Compound & Symmetry & Case & Theory & Magnetic moment per atom [μ_B/atom] & lab value \\
\hline
Mg2NiNb2O8 & C2/c & - & PBE+U & 0.2 & - \\
MgMnO₂ & P3m1 & - & LDA & 1.2 & - \\
PdNi & Pmmn & spins alternating (110) planes & PBE & 0.0 & - \\
Cd₄V₂O₇ & Cmce & - & r²SCAN & 0.0 & - \\
LaRu₃Pb₂ & P6/mmm & at 1.5 GPa & PBE & 0.1 & - \\
L12 Ni3Fe & Pm-3m & on the lattice of Ni3Al & PBE & 1.2 & unstrained Ni3Fe (Cu3Au type, Pm-3m): saturation moment per atom 1.2 μB (0 K, ordered state) \\
Co₄AgCu₃ & I4/mmm & +2.4% uniaxial strain along [001] & r2SCAN+rVV10 & 0.9 & - \\
CoCuRh₄O₈ & F4̄3m & - & PBEsol & 0.3 & - \\
ilmenite-type MnSnO3 & R-3 & +1.5% biaxial strain in the (0001) plane & HSE06 & 0.0 & - \\
Y2Co2Al2O9 & Pbam & - & r²SCAN & 0.0 & - \\
Ca₂ScCoO₅ & Ima2 & - & PBE+U & 0.0 & - \\
Fe3GaO6 & R3 & +1% biaxial strain in the (0001) plane, other dimensions held & mBJ & 0.5 & - \\
KTiH3 & Pm-3m & on the lattice of KVH3 & r²SCAN & 0.0 & - \\
SbVTe₄ & P6₃/mmc & - & vdW-DF-C09 & 0.2 & - \\
L12 MnNi₃ & - & - & PBEsol & 1.1 & saturation moment per atom 1.015 μB (ordered, annealed 3 weeks at 470 C, extrapolated to infinite field and 0 K, specific magnetization) \\
MnTe & P6₃/mmc & at 2 GPa & HSEsol & 0.0 & - \\